r2SCAN+rVV10//rev-vdW-DF2 predicts that CH2OH/Ru(0001) with 1.3 preadsorbed C6H5C2H5 per nm² (1.59 nm² cell, PhEt: ethylbenzene) (remark: the same calculation in rev-vdW-DF2 missed its lab check on clean surfaces) has a formation energy w.r.t. CH4(g) + H2O(g) + H2(g) of 0.81 eV.
r2SCAN+rVV10//rev-vdW-DF2 gives CH3CHCHCH2 adsorbed on the Mo (110) facet (remark: the same calculation in rev-vdW-DF2 missed its lab check) a formation energy with CH4(g) and H2(g) as reference states of 1.86 eV.
DFT-HSE06 gives V_O defect in amorphous InGaZnO4 with a low density of 5.24 g/cm³ (mean of 7 O sites, each with 2 Ga + 1 Zn nearest neighbours, EF = CBM, against ½O2) (remark: a learned potential made the glass; not checked against measurements) a defect formation energy, q = 0 of 3.64 eV.